Simulation summary

Zn(C2H5)2* + MoO2F2* → Zn(C2H5)2F* + MoO2F* on Mo(110); harmonic transition-state theory on r2SCAN+rVV10//rev-vdW-DF2 (remark: the same calculation in rev-vdW-DF2 missed its lab check on barriers; a lower path, on which other bonds change too, may exist; only an estimate, as no saddle converged); base-10 logarithm of the per-site forward rate constant in s⁻¹ at 200 °C and unit coverages: 6.8; base-10 logarithm of the per-site forward rate constant in s⁻¹ at 300 °C and unit coverages: 8.0; base-10 logarithm of the per-site forward rate constant in s⁻¹ at 400 °C and unit coverages: 8.9
reaction Ru(tmm)(CO)2* → Ru(tmm)(CO)* + CO* on Ru(10-15), tmm: trimethylenemethane; harmonic transition-state theory on rev-vdW-DF2 (remark: this method missed its lab check on barriers); log10 of the forward rate constant in s⁻¹ at 200 °C: 11.4; log10 of the forward rate constant in s⁻¹ at 300 °C: 11.8; log10 of the forward rate constant in s⁻¹ at 400 °C: 12.0; log₁₀(k_−1/s⁻¹), reverse step, per site with θ = 1 for each reacting adsorbate, T = 300 °C: 9.2
reaction Rh(C2H4)(Cp)* → Rh(C2H4)* + (Cp)* on Al/Rh-terminated RhAl(110); harmonic transition-state theory on RPBE//rev-vdW-DF2; log10 of the forward rate constant in s⁻¹ at 200 °C: 11.2; log10 of the forward rate constant in s⁻¹ at 300 °C: 11.6; log10 of the forward rate constant in s⁻¹ at 400 °C: 12.0; log₁₀(k_−1/s⁻¹), reverse step, per site with θ = 1 for each reacting adsorbate, T = 300 °C: 8.9
CCO* → C2* + O* on Rh(111) precovered with 7.9 O/nm², 1.01 nm² cell; harmonic transition-state theory on RPBE//rev-vdW-DF2 (remark: the layer rearranges into a higher form than its reference, and a lower one may exist; the search may have missed a lower arrangement of the layer); log10 of the forward rate constant in s⁻¹ at 200 °C: -30.5; log10 of the forward rate constant in s⁻¹ at 300 °C: -23.2; log10 of the forward rate constant in s⁻¹ at 400 °C: -18.0; log₁₀(k_−1/s⁻¹), reverse step, per site with θ = 1 for each reacting adsorbate, T = 300 °C: 6.2
surface reaction Mo(NH2)Br(ads) + H(ads) → Mo(NH2)(ads) + HBr(ads) on Mo/N-terminated β-Mo2N(001); harmonic transition-state theory on rev-vdW-DF2 (remark: this method missed its lab check on barriers; the program warned about an electronic state; the saddle is only one stage's, and another may be higher; DFT didn't follow the whole path); base-10 logarithm of the per-site forward rate constant in s⁻¹ at 200 °C and unit coverages: -14.8; base-10 logarithm of the per-site forward rate constant in s⁻¹ at 300 °C and unit coverages: -9.7; base-10 logarithm of the per-site forward rate constant in s⁻¹ at 400 °C and unit coverages: -6.3
splitting of an adsorbed C2H4 molecule into 2 CH2 adspecies on Ir(211); harmonic transition-state theory on rev-vdW-DF2 (remark: this method missed its lab check on barriers); log10 of the forward rate constant in s⁻¹ at 200 °C: 2.4; log10 of the forward rate constant in s⁻¹ at 300 °C: 4.3; log10 of the forward rate constant in s⁻¹ at 400 °C: 5.7; log₁₀(k_−1/s⁻¹), reverse step, per site with θ = 1 for each reacting adsorbate, T = 300 °C: 1.6; log10 of the reactive sticking coefficient at 300 °C: 0.0
the reaction CH2CCH* → CHCCH* + H* on Si-terminated hexagonal MoSi2(10-11); harmonic transition-state theory on optB88-vdW//rev-vdW-DF2 (remark: the same calculation in rev-vdW-DF2 missed its lab check on barriers); log10 of the forward rate constant in s⁻¹ at 200 °C: 5.4; log10 of the forward rate constant in s⁻¹ at 300 °C: 6.7; log10 of the forward rate constant in s⁻¹ at 400 °C: 7.7; log₁₀(k_−1/s⁻¹), reverse step, per site with θ = 1 for each reacting adsorbate, T = 300 °C: 6.1
dissociation of adsorbed CH3N(CH3)CH2C(CH3)O into adsorbed CH3N(CH3)CHC(CH3)O and an adsorbed H atom on Ni-terminated δ-Ni2Si(100) (axes b < a < c); harmonic transition-state theory on optB88-vdW//rev-vdW-DF2 (remark: the same calculation in rev-vdW-DF2 missed its lab check on barriers); log10 of the forward rate constant in s⁻¹ at 200 °C: 6.2; log10 of the forward rate constant in s⁻¹ at 300 °C: 7.6; log10 of the forward rate constant in s⁻¹ at 400 °C: 8.6; log₁₀(k_−1/s⁻¹), reverse step, per site with θ = 1 for each reacting adsorbate, T = 300 °C: 7.0; log10 of the reactive sticking coefficient at 300 °C: 0.0